First-principles data

Crystal, System, Method, Remark, Result
bare Ru(0001), "reaction Hf(NMe2)4 → Hf(NMe2)3* + NMe2* (Hf(NMe2)4 = tetrakis(dimethylamido)hafnium) at a full inhibitor layer of acetic acid (bound by AcOH → C2H3O2* + ½ H2; 7.6 per nm²), 1.57 nm² cell, gas at 10 Pa", transition-state theory on optB88-vdW//r²SCAN+rVV10, "not checked against measurements; from a constrained structure, not a true saddle; the final products' energy is unknown; the inhibitors move aside, over an unknown barrier; with estimated vibrations", "log10 of the net rate per site in s⁻¹, ignoring competing reactions (150 °C) -61.9; log10 of the net rate per site in s⁻¹, ignoring competing reactions (250 °C) -51.4; log10 of the net rate per site in s⁻¹, ignoring competing reactions (350 °C) -44.2"
cubic diamond (C), "Al_C defect, 1 × 10^20 defects per cm^3, each with charge +1 and 2 unpaired electrons, no phonon scattering by free carriers", HSE06 (partly with r²SCAN force constants) + T-matrix and Boltzmann transport, "the same calculation in r2SCAN missed its lab check on dopants that give free carriers; leaves out scattering by the defect's spin or reorientation; rough, as its spin state depends on the k-points", lattice thermal conductivity at 200 K 1380 W/(m K); lattice thermal conductivity at 400 K 549 W/(m K); lattice thermal conductivity at 600 K 450 W/(m K)